Calculated properties

- TeSeO4 (Pmc2_1, orthorhombic): rVV10 (remark: doubtful: the cell and its end members may not have kept one structure) energy of mixing from SeO2 and TeO2 in the Pmc21 structure -3.564 meV/atom